Calculated properties

Formula; System; Functional; Remark; Difference in gas-referenced transition-state energy between the covered and clean surfaces (covered − clean) [eV]
the reaction Si3H8* → SiH3SiH2SiH2* + H* on Si-terminated tetragonal WSi2(112) precovered with 14.5 F per nm²; 1.24 nm² cell; r2SCAN+rVV10//rev-vdW-DF2; "the same calculation in rev-vdW-DF2 missed its lab check on clean surfaces' barriers; the layer has a lower arrangement that the search missed; the surface itself rearranges; counts from the reactant's rearranged layer; the top may be too high, as its layer is in a higher form than the reactant's; may include a further rebuilding of the surface; it binds differently on the clean surface"; 1.48